DFT results

At the PET-OMat-S (machine-learned potential) level, Sr2Cu2PAs [P-6m2] shows a lowest optical-branch frequency at the BZ center (negative for an imaginary mode) of 81.15 1/cm.
At the MACE-MPA-0 (machine-learned potential) level, Nb2Pd [I4/mcm] (-1.6% biaxial strain in the (001) plane) shows a lowest optical-branch frequency at the BZ center (negative for an imaginary mode) of 82.18 1/cm.
According to Stillinger-Weber (force field), Cd3STe2 [Imm2] has a lowest optical-branch frequency at the BZ center (negative for an imaginary mode) of 68.35 1/cm.
At the PET-OMat-S (machine-learned potential) level, Ti3Mo [Amm2, No. 38] shows a lowest optical-branch frequency at the BZ center (negative for an imaginary mode) of 92.93 1/cm.
At the r²SCAN level, ordered Sn0.2Ge0.4Si0.4 [Cm, No. 8] shows a lowest optical-branch frequency at the BZ center (negative for an imaginary mode) of 55.81 1/cm.
According to HSE, Ag2TeI4 [I4/m, No. 87] ((100)-plane biaxial strain: +0.8%) has a lowest optical-branch frequency at the BZ center (negative for an imaginary mode) of 30.39 1/cm.
At the SevenNet-l3i5 (machine-learned potential) level, ordered Hg0.4Zn0.6S [R3m, No. 160] (+1% [11-20] uniaxial strain) shows a lowest optical-branch frequency at the BZ center (negative for an imaginary mode) of 24.36 1/cm.
According to GGA-PBEsol, Cs2Na2ZrS3Se [P1, No. 1] has a lowest optical-branch frequency at the BZ center (negative for an imaginary mode) of 32.20 1/cm, a mean high-frequency relative permittivity of 3.275 and a mean long-wavelength refractive index of 1.810.